DFT results

With PBEsol, we obtain for Si: the Si(001) surface with 1 B, 1 Cl and 2 H added, structure cf9cce a relative energy (starting structure = 0) of -3.71 eV.